Computed values

GaNiPtIr [P4/nmm, tetragonal] by r2SCAN meta-GGA (remark: doubtful: it includes the strain energy of another functional's geometry) → E_f -0.33 eV per atom